Computed values

crystal & symmetry & theory & formation energy [eV/atom] \\
\hline
Y$_{2}$AlSi$_{2}$ & #71 & r2SCAN+D3(BJ)-ATM & -0.81 \\